Within LAK on r2SCAN geometries, an O atom (bonded to 1 In and 2 Ga; 3.84 Å from the defect) at interstitial H (charge +1; as a hydroxyl; nearest metals Zn at 2.6 Å, Ga at 2.6 Å, Zn at 2.7 Å, In at 2.8 Å and In at 3.2 Å) in amorphous InGaZnO4 (cooled at 3 K/ps) (remark: such values missed their lab check; a learned potential made the glass; includes a lasting rearrangement of the glass) is found to have a nuclear quadrupole coupling constant C_Q of ¹⁷O of 5.33 MHz.